At the DFT-PBE level, ordered Mg₀.₆₂₅Hg₀.₃₇₅ in P6₃/mcm shows a lattice constant a of 8.356 Å, a lattice constant c of 5.872 Å, a density of 6.765 g/cm³, a mean distance to the nearest neighbour of 2.865 Å, a shortest distance from Mg to its first shell of neighbours of 2.841 Å and a longest distance from Mg to its first shell of neighbours of 3.708 Å. Experimentally, it has a = 8.26 Å (Mn5Si3 type).